mBEEF predicts that Cd1 F6 Rb1 Sc1 (P312, No. 149) has a formation energy from the elements of -3.4 eV/atom.

DFT-HSE06 predicts that Ba1 Pb2 S3 (Immm, No. 71) (remark: doubtful: it includes the strain energy of another functional's geometry) has a formation energy from the elements of -1.1 eV/atom.

DFT-PBEsol gives Cl3 F1 P1 Rb1 (P1, No. 1) a formation energy from the elements of -1.5 eV/atom.

OFR2 predicts that Ta3MoW4 (Cmmm) (remark: doubtful: it includes the strain energy of another functional's geometry) has a formation energy from the elements of -0.1 eV/atom.

rVV10 gives Mo2 Te6 Ti1 (R-3, No. 148) a formation energy from the elements of -0.2 eV/atom.

optB88-vdW gives Ag2InGaS4 (I-4) (remark: doubtful: it includes the strain energy of another functional's geometry) a formation energy from the elements of -0.6 eV/atom.

DFT (LDA) predicts that C1 N5 Nb6 (P-31m, No. 162) has a formation energy from the elements of -1.4 eV/atom.

DFT-r2SCAN predicts that Mg2ZrCu (I4/mmm) has a formation energy from the elements of -0.1 eV/atom.

PET-OMAD-S (machine-learned potential) predicts that AlPS2TeSe (P1) (1 + 1 superlattice) has a formation energy from the elements of -0.4 eV/atom.

DFT-r2SCAN gives Heusler ScAg2In a formation energy from the elements of -0.3 eV/atom.

DFT-r2SCAN gives Ni5Ag (P4/mmm) a formation energy from the elements of 0.1 eV/atom.

DFT-HSE06 predicts that Cd1 Se1 Sn1 (P3m1, No. 156) has a formation energy from the elements of -0.2 eV/atom.

DFT (LDA) predicts that In5Sb3Se3 (Pmm2) has a formation energy from the elements of -0.2 eV/atom.

DFT-PBEsol predicts that B1 Ga3 N3 P1 (P3m1, No. 156) has a formation energy from the elements of -0.5 eV/atom.

DFT-HSE06 predicts that Pt6Te3Se (R3) has a formation energy from the elements of -0.3 eV/atom.

DFT-PBEsol predicts that In1 Na3 O6 Tl2 (C2/m, No. 12) has a formation energy from the elements of -1.3 eV/atom.

vdW-DF predicts that Au5 La1 (P4/mmm, No. 123) has a formation energy from the elements of -0.3 eV/atom.

AM05 predicts that La1 Si3 Zn4 (P4/mmm, No. 123) (remark: doubtful: it includes the strain energy of another functional's geometry) has a formation energy from the elements of -0.3 eV/atom.

r²SCAN+D3(BJ) gives Al2 Ge1 O5 (Cmcm, No. 63) a formation energy from the elements of -2.7 eV/atom.

SOGGA predicts that As2 Ba2 O1 Pb2 (I4/mmm, No. 139) has a formation energy from the elements of -0.9 eV/atom.

rev-vdW-DF2 gives Cd1 I4 Nb1 (C2/m, No. 12) (remark: doubtful: it includes the strain energy of another functional's geometry) a formation energy from the elements of -0.6 eV/atom.

DFT-r2SCAN gives Ti2MoGa (P4/mmm) a formation energy from the elements of -0.4 eV/atom.

LAK gives Ta2NbN3 (P-62c) a formation energy from the elements of -1.3 eV/atom.

DFT-r2SCAN predicts that In7PAs6 (R3m) has a formation energy from the elements of -0.4 eV/atom.